At the DFT (r2SCAN) level, an O atom (bonded to 1 In, 1 Ga and 2 Zn; 2.90 Å from the defect) at an O vacancy holding one H (charge -1; as H on metal; the missing O was bonded to 1 Ga and 2 Zn; nearest metals Ga at 1.7 Å, Zn at 1.9 Å, Zn at 2.1 Å, Ga at 3.2 Å and Ga at 3.6 Å) in amorphous InGaZnO4 (remark: not checked against measurements; a learned potential made the glass; it may ionize in a larger cell; metals trap two of the electrons, and in HSE06 such forms are almost never as stable as charge +1; without the cell's charged background, about 0.2 eV higher per unit of positive charge; with the core hole its sign may differ) shows an initial-state contribution to the O 1s binding energy shift from the average over O atoms in the defect-free film of 0.00 eV and an initial-state contribution to the O 1s binding energy shift, referenced to the same atom with no defect present of -0.01 eV.